DFT results

hexagonal lanthana, oxygen divacancy (VO–VO), charge +1, spin 1/2, on the O site with 6 La at a mean 2.73 Å and the O site with 4 La at a mean 2.39 Å, about Cs symmetry, nucleus: La with 5 O at 2.32 to 2.77 Å, 4.09 Å from the atom with the most spin, mean of 2 alike by DD-PBE0 on HSE06 geometries (remark: hardly checked against measurements for such a metal; the orbital term is left out, and may be large; the isotropic part lacks core polarization) → isotropic hyperfine constant a<sub>iso</sub> of ¹³⁹La -25.5 MHz, axial component T of the ¹³⁹La A-tensor (A∥ = a<sub>iso</sub> + 2T) 24.0 MHz